Calculated properties

* Ga<sub>2</sub>AuPtLa in P4/nmm, tetragonal, (110) slab, d<sub>slab</sub> = 8.7 Å: GGA-PBEsol surface energy γ 1.23 J m⁻²
* Co<sub>6</sub>ScGe<sub>6</sub> in P6/mmm, hexagonal, (10-11) slab, d<sub>slab</sub> = 7.5 Å: HSE (remark: doubtful: it includes the strain energy of another functional's geometry) surface energy γ 1.90 J m⁻²
* ZnNi<sub>2</sub>Y<sub>3</sub> in P4/mmm, tetragonal, (101) slab, d<sub>slab</sub> = 9.7 Å: HSE (remark: doubtful: it includes the strain energy of another functional's geometry) surface energy γ 1.44 J m⁻²
* FeSr<sub>2</sub>BaO<sub>5</sub> in Immm, orthorhombic, (010) slab, d<sub>slab</sub> = 11.7 Å: HSE (remark: doubtful: it includes the strain energy of another functional's geometry) surface energy γ 0.94 J m⁻²